Zr₂SnS₆ (C2/m)
functional: r2SCAN+rVV10
formation energy: -1.31 eV/atom

Y₆O₆Te₂ClF (R3m)
functional: r2SCAN+rVV10
shear modulus: 38 GPa
Young's modulus: 97 GPa